{"compound": "Ga3IrSr", "space_group": "Cmcm", "method": "DFT (r2SCAN)", "volume-normalised absorption cross-section of a small spherical particle in water over 400–700 nm [μm²/μm³]": 18, "volume-normalised absorption cross-section of a small spherical particle in water over 700–1350 nm [μm²/μm³]": 5.4}
{"compound": "Ti4PdCu", "space_group": "Cmmm", "method": "DFT (r2SCAN)", "interband contribution to ε_2 at 0.5 eV": 53, "interband contribution to ε_2 at 0.75 eV": 43, "interband contribution to ε_2 at 1 eV": 31, "interband contribution to ε_2 at 1.25 eV": 32, "interband contribution to ε_2 at 1.5 eV": 39, "interband contribution to ε_2 at 2 eV": 28}
{"compound": "Al4FeIr2", "space_group": "R-3m", "method": "DFT (r2SCAN)", "interband contribution to ε_2 at 3 eV": 9.6, "interband contribution to ε_2 at 5 eV": 7.6}
{"compound": "NH4ZrF5·H2O", "space_group": "P2_1/c", "method": "r2SCAN+rVV10", "shortest H–O bond length [Å]": 0.98, "shortest N–H bond length [Å]": 1.02, "shortest H–F bond length [Å]": 1.60, "shortest Zr–F bond length [Å]": 2.03}
{"compound": "Br6LiPb2Rb", "space_group": "R3", "method": "r2SCAN+rVV10", "formation energy [eV per atom]": -1.33}
{"compound": "AlCoZr", "space_group": "Pnma", "method": "DFT (r2SCAN)", "hyperbolic bandwidth [eV]": 0.00, "average interband ε₂ between 800 and 2500 nm": 46}
{"compound": "As6ScY5", "space_group": "C2/m", "method": "DFT (r2SCAN)", "CIE 1976 lightness": 67, "CIE 1976 a* coordinate": 0.00, "CIELAB yellow-blue coordinate b*": 1, "CIELAB chroma": 1}
{"compound": "CaK2NpSe4", "space_group": "P2/m", "method": "r2SCAN+rVV10", "hole mass along the b-axis [m_e]": 0.59, "m*_h,a [m_e]": 3.1, "out-of-plane hole effective mass (⊥ ab) [m_e]": 10}